Simulation summary

CdSnSeTe (Pmm2), with the lattice vectors of CdZnSeTe by DFT-LDA → mean nearest-neighbor separation 2.518 angstrom, mean distance d_avg of the 4 nearest atoms from the Sn site 2.695 angstrom